With r²SCAN+rVV10//rev-vdW-DF2, we obtain for SiFI2* → SiFI* + I* on the Si-terminated (10-11) surface of hexagonal MoSi2 (remark: the same calculation in rev-vdW-DF2 missed its lab check; an adsorbate has partly split; the surface itself rearranges) an activation barrier from the adsorbed reactant of 0.10 eV.

With RPBE//rev-vdW-DF2, we obtain for SiHF* → SiF* + H* on Ru/Si-terminated RuSi(110) with the CsCl structure an activation barrier from the adsorbed reactant of 0.71 eV.

Calculations on the reaction Al(CH2CHCH2)(CH3)2* → Al(CH3)2* + CH2CHCH2* on Al/Co-terminated CoAl(110) with RPBE//rev-vdW-DF2 (remark: a bond is so stretched that an adsorbate may be little more than its pieces; only an estimate, as no saddle converged) yield an activation barrier from the adsorbed reactant of 0.01 eV.

Calculations on HCOO* → CO2* + H* on Ni(111) with optB88-vdW//rev-vdW-DF2 (remark: the same calculation in rev-vdW-DF2 missed its lab check) yield an activation barrier from the adsorbed reactant of 1.11 eV.

With RPBE//rev-vdW-DF2, we obtain for the dissociation step *Ni(CH2CHCH2)(CH2CHCH) → *Ni(CH2CHCH2) + *CH2CHCH on the (111) facet of NiSi terminated by both Ni and Si an activation barrier from the adsorbed reactant of 0.06 eV.

With RPBE//rev-vdW-DF2, we obtain for the reaction Ir(MeCp)(chd)* → Ir(MeCp)* + chd* on Ir(111) (chd: 1,3-cyclohexadiene) (remark: the path may rise further; only an estimate, as no saddle converged; the reactant is unbound in this method, so this means little) an activation barrier from the adsorbed reactant of 1.62 eV.

Calculations on the reaction cyclo[CH(O)CH2CH2CHCHCH]* → cyclo[CCHCH(O)CH2CH2CH]* + H* on Ru(0001) with RPBE//rev-vdW-DF2 yield an activation barrier from the adsorbed reactant of 0.57 eV.

With optB88-vdW//rev-vdW-DF2, we obtain for the reaction RuF4* → RuF3* + F* on Al-terminated RuAl(100) precovered with 11.2 F per nm² (cell cross-section 1.07 nm^2) (remark: the same calculation in rev-vdW-DF2 missed its lab check on clean surfaces' barriers; the surface itself rearranges; the layer rearranges into a higher form than its reference, and a lower one may exist) an activation barrier from the adsorbed reactant of 0.80 eV, a reverse activation barrier from the separately adsorbed products of 0.36 eV and an energy of the transition state less that on the clean surface, both relative to the gas of 3.53 eV.